DFT results

[r²SCAN+rVV10] clean TiN(100) surface, tetrakis(dimethylamido)hafnium adsorbed on a full inhibitor layer of aniline (bound by aniline → C6H6N* + ½ H2; 4.5 per nm²), less one molecule per cell,, cell footprint 1.78 nm² (remark: not checked against measurements): E_ads of the molecule (negative = bound) = -0.70 eV
[RPBE//r²SCAN+rVV10] fluorinated anatase TiO2(101), with 10.3 F per nm², reaction Ti(CH3)3* + F* + CH4(g) → Ti(CH3)4* + HF(g) at a top Ti atom (originally bonded to 4 O and 2 F), 1.16 nm² cell (remark: not checked against measurements; a state may be metastable): reaction energy ΔE for taking up the ligand = 1.89 eV
[r²SCAN+rVV10] polar orthorhombic (Pca21) ZrO2 with Ce on 6.25% of the cation sites, with the dopants filling adjacent cation planes in turn, normal to the polar phase's b axis, stress-free, Zr30Ce2O64 cell: average AIM (Bader) charge of Ce = 2.42 e, average AIM (Bader) charge of Zr = 2.69 e, average AIM (Bader) charge of O = -1.34 e
[r²SCAN+rVV10] freestanding (001)-oriented monoclinic Hf₀.₅Zr₀.₅O₂ (P21/c) thin film with a thickness of 6 cation layers, strained +3% along both in-plane axes, Hf and Zr on alternating atomic planes, nothing adsorbed (remark: not checked against measurements): in-plane σ_bulk parallel to the 5.26 Å cell edge at the same strain (σ > 0 in tension) = 11.08 GPa, transverse in-plane stress in an equally strained bulk crystal (⊥ to the cell's 5.26 Å side, tension taken as positive) = 13.04 GPa, σ_12 magnitude for bulk material strained to match the film (axis 1 along the 5.26 Å cell edge, axis 2 in-plane) = 0.00 GPa, surface stress f_xx (x along the 5.26 Å cell edge, tensile > 0) = -0.64 N/m, in-plane surface stress normal to the 5.26 Å lattice vector (positive = tensile) = -0.74 N/m, shear surface stress abs(f_12) (axis 1 along the 5.26 Å lattice vector) = 4.63 N/m
[PBEsol ΔSCF on r²SCAN+rVV10 geometries] bare NiSi(010), in the setting Pnma, whose b is the shortest axis, surface Si atom (bonded to 4 Ni and Si, and to Cl and Hf of the adsorbate; 0.1 Å below the adsorbate-free surface's top heavy atom) beside intact adsorbed HfCl4, coverage 0.89 per nm² (remark: its lab check passed, but had no case like this; the thin slab distorts; the surface is metastable, as it has a lower form): Si 2p3/2 core-level binding energy relative to E_F (calibrated against one experimental peak) = 100.37 eV, Si 2p3/2 BE shift from the substrate signal = 0.60 eV
[PBEsol + Boltzmann transport with a constant relaxation time] PtZrSi (space group No. 62), after r2SCAN structural relaxation, unit cell with b < a < c (remark: the same calculation in r2SCAN missed its lab check on Hall coefficients for a constant mean free path; the mean Hall coefficient's sign depends on the scattering that is assumed): normal Hall coefficient at 295 K (low field along a, negative for n-type conduction) = -153 ×10⁻¹⁰ m³/C, ordinary low-field Hall coefficient R_H for B ∥ b at 295 K (negative for electrons) = 34.5 ×10⁻¹⁰ m³/C, low-field ordinary Hall coefficient R_H at 295 K for B ∥ c = 20.6 ×10⁻¹⁰ m³/C, 295 K ordinary Hall coeff. (low field, avg. over directions, − for electrons, + for holes) = -32.7 ×10⁻¹⁰ m³/C
[ωB97M-V//ωB97X-D3(BJ)] gaseous Ru(allyl)(cod), name: (allyl)(1,5-cyclooctadiene)ruthenium: Ru 4d character of the excess-electron orbital in the relaxed anion = 86 %, H 1s character of the excess-electron orbital in the relaxed anion = 6 %, C 2p character of the excess-electron orbital in the relaxed anion = 6 %, root-mean-square orbital radius r_rms of the excess electron (relaxed anion) = 1.4 Å
[r²SCAN-D4//ωB97X-D3(BJ)] electron-impact cracking of NiCl₂(C₂H₄) gas to NiCl₂⁺ + C₂H₄ + 2e⁻ (remark: not checked against measurements; a ground state's spin is unsure): thermodynamic energy threshold E_thr at 0 K = 12.00 eV